Formula & Symmetry & Theory & Remark & Result \\
\hline
gas-phase ligand exchange between In(CH3)3 and SiCl4 to form In(CH3)2Cl and SiCl3CH3 & - & ωB97X-D3(BJ) & - & In–C interatomic distance for the bond that reacts in the first reactant 2.15 Å; Mayer bond order (MBO) of the reactive In–C bond in the first reactant 1.03; In partial charge in the first reactant (Hirshfeld scheme) 0.60 e; length of the reacting Si–Cl bond in the second reactant 2.02 Å; second-reactant Mayer bond order for the Si–Cl bond that undergoes reaction 1.25; Hirshfeld charge of the silicon atom in the second reactant 0.34 e \\
HfZn22 & Fd-3m, cubic & RPBE//rev-vdW-DF2 & not checked against measurements & E_f -0.04 eV per atom \\